Calculated properties

| formula | case | theory | remark | result |
|---|---|---|---|---|
| CF2 adsorbed on the hydroxylated (-111) surface of monoclinic ZrO2 carrying 2.3 terminal OH, 2.3 bridging OH and 2.3 H2O per nm² | coverage 0.75 per nm², intact | RPBE-D3//r²SCAN+rVV10 | not checked against measurements; at best metastable, as a reacted form is lower in r2SCAN+rVV10; a bond of the surface opens | adsorbate binding energy Eb (more negative = stronger binding) -1.32 eV |
| disilicon dinitride oxide (Si2N2O) | N recoil, sinoite structure, axes c < b < a, bonded to 3 Si, 200-atom cell at 0 K, kicked along [-0.82 0.89 1], 38° from pointing at a bonded neighbour, on a line that passes 1.0 Å from the O atom 2.5 Å ahead, one trajectory after a recoil of 20.6 eV | r²SCAN molecular dynamics | - | recoil atom displacement after 25.89 fs 2.21 Å; recoil atom displacement after 38.94 fs 2.79 Å; recoil atom displacement after 60.3 fs 3.26 Å; recoil atom displacement after 87.99 fs 3.30 Å; recoil atom displacement after 130.09 fs 3.39 Å; recoil atom displacement after 196.18 fs 3.46 Å |